Computed values

- amorphous Ga-Zn-O with Ga:Zn = 2:1, Ga atom (bonded to 4 O; 3.23 Å from the defect) at an O vacancy holding one H (charge +1; as H on metal; the missing O was bonded to 3 Ga; nearest metals Ga at 1.6 Å, Ga at 2.7 Å, Ga at 3.2 Å, Ga at 3.4 Å and Zn at 3.4 Å): r2SCAN (remark: not checked against measurements; a learned potential made the glass; without the cell's charged background, about 0.2 eV higher per unit of positive charge; with the core hole its sign may differ) initial-state Ga 1s binding-energy shift (relative to its element's mean in the defect-free film) 0.14 eV, initial-state Ga 1s binding-energy shift (relative to the same atom without the defect) 0.10 eV
- amorphous In-Ga-O with In:Ga = 1:5, Ga atom (bonded to 4 O; to 5 O without the defect; 2.28 Å from the defect) at an O vacancy holding one H (charge +1; as H on metal; the missing O was bonded to 1 In and 2 Ga; nearest metals Ga at 1.7 Å, In at 2.1 Å, Ga at 2.3 Å, Ga at 3.2 Å and Ga at 3.4 Å): r2SCAN (remark: not checked against measurements; a learned potential made the glass; without the cell's charged background, about 0.2 eV higher per unit of positive charge; with the core hole its sign may differ) initial-state Ga 1s binding-energy shift (relative to its element's mean in the defect-free film) 0.84 eV, initial-state Ga 1s binding-energy shift (relative to the same atom without the defect) 0.69 eV
- amorphous form of Ga$_2$O$_3$, Ga atom (bonded to 4 O; 2.66 Å from the defect) at an O vacancy holding one H (charge +1; as H on metal; the missing O was bonded to 3 Ga; nearest metals Ga at 1.9 Å, Ga at 2.2 Å, Ga at 2.6 Å, Ga at 2.7 Å and Ga at 2.9 Å): r2SCAN (remark: not checked against measurements; a learned potential made the glass; without the cell's charged background, about 0.2 eV higher per unit of positive charge; with the core hole its sign may differ) initial-state Ga 1s binding-energy shift (relative to its element's mean in the defect-free film) 0.42 eV, initial-state Ga 1s binding-energy shift (relative to the same atom without the defect) 0.20 eV
- amorphous Ga-Zn oxide (Ga:Zn = 5:1), Ga atom (bonded to 5 O; 2.34 Å from the defect) at interstitial H (charge +1; as a hydroxyl; nearest metals Ga at 2.3 Å, Ga at 2.4 Å, Ga at 2.5 Å, Ga at 2.6 Å and Ga at 3.4 Å): r2SCAN (remark: not checked against measurements; a learned potential made the glass; includes a lasting rearrangement of the glass; without the cell's charged background, about 0.2 eV higher per unit of positive charge; with the core hole its sign may differ) initial-state Ga 1s binding-energy shift (relative to its element's mean in the defect-free film) 0.60 eV, initial-state Ga 1s binding-energy shift (relative to the same atom without the defect) 0.22 eV